{"formula": "GaAlPSb", "sg": "R3m", "xc": "DFT (PBEsol)", "softest optical mode frequency at q = 0 (negative if unstable) [cm-1]": 56.18}
{"formula": "V2MnFe", "sg": "P4/mmm", "xc": "MACE-MPA-0 (machine-learned potential)", "softest optical mode frequency at q = 0 (negative if unstable) [cm-1]": 155.2}
{"formula": "monoclinic Hf₂ZrS₆", "sg": "#12", "xc": "PET-OMAD-S+D3(BJ) (machine-learned potential)", "softest optical mode frequency at q = 0 (negative if unstable) [cm-1]": 62.84}
{"formula": "WRuO4", "sg": "Cmmm", "xc": "DFT (PBEsol)", "softest optical mode frequency at q = 0 (negative if unstable) [cm-1]": 129.3}